Simulation summary

formula; space group; theory; result
SrRhTeO₆; P-31c; r2SCAN meta-GGA; Rh magnetic moment 0.51 Bohr magnetons
VMn6Ga3; P21/m; r2SCAN meta-GGA; V magnetic moment -2.01 Bohr magnetons
NiMnF6; R-3; r²SCAN+U; "Ni magnetic moment 1.74 Bohr magnetons; Mn magnetic moment 2.56 Bohr magnetons; F magnetic moment 0.04 Bohr magnetons"
BaCuNpSe₃; P2₁/m; r²SCAN+rVV10; Np magnetic moment 3.70 Bohr magnetons